Rh3Sn in P63/mmc, neutral Sn-on-Rh antisite, 24-atom cell by r²SCAN => mean outward NN displacement Δr around the defect 0.032 Å, largest displacement of a host atom 0.149 Å
(100)-oriented BaScSi surface in P4/nmm, 7.2 Å thick film by GGA-PBEsol => DOS within ~0.2 eV of EF 1.315 states/eV per atom